Calculated properties

Formula	System	Theory	Remark	Result
isolated neutral Ar–Mn atom pair	lowest state found, E(AB) − E(A) − E(B)	scalar-relativistic MP2	not checked against measurements; less sure, as one determinant describes the pair poorly	potential energy of interaction with the atoms 0.2 Å apart 8616.8 eV
isolated neutral Na–Tl atom pair	lowest state found, E(AB) − E(A) − E(B)	scalar-relativistic CCSD(T)	not checked against measurements	potential energy of interaction with the atoms 0.5 Å apart 1361.7 eV